## Os4Au5 in I4/mmm
TM results
DOS within ~0.2 eV of E_F: 0.824 states/eV per atom

## La2Pt2Pd4B in I4/mmm, +2% biaxial strain in the (001) plane
OFR2 results
DOS within ~0.2 eV of E_F: 0.491 states/eV per atom